Simulation summary

Within PBEsol, YSc2AlN4 in Pmmm is found to have a lowest zone-centre optic mode frequency (negative when imaginary) of -160.1 cm⁻¹. Within PBEsol, Au3AlO6 in P-1, #2 (remark: doubtful: it relaxed to a cell whose proportions differ from the given one's by over 8%) is found to have a lowest zone-centre optic mode frequency (negative when imaginary) of 103.2 cm⁻¹, a mean clamped-ion dielectric constant of 7.539 and a n_avg (long-wavelength limit, mean over directions) of 2.746. Within PBEsol, Ti5SnGa2O2 in Amm2 is found to have a lowest zone-centre optic mode frequency (negative when imaginary) of 26.75 cm⁻¹. Within PBEsol, HfZrCo2B6 in C2/m is found to have a lowest zone-centre optic mode frequency (negative when imaginary) of 148.9 cm⁻¹. AlSrBa2O in P4/mmm, #123 was studied in MACE-MPA-0 (machine-learned potential), where its lowest zone-centre optic mode frequency (negative when imaginary) equals 50.48 cm⁻¹. Within MACE-MPA-0+D3(BJ) (machine-learned potential), AlGa7TeSe7 in P3m1, #156 is found to have a lowest zone-centre optic mode frequency (negative when imaginary) of 15.72 cm⁻¹. Within SevenNet-l3i5 (machine-learned potential), Pd4In3Sn2Sb in P3m1 is found to have a lowest zone-centre optic mode frequency (negative when imaginary) of 31.44 cm⁻¹. BaAl2Mn2O8 in P-3 was studied in SevenNet-l3i5 (machine-learned potential), where its lowest zone-centre optic mode frequency (negative when imaginary) equals -60.55 cm⁻¹.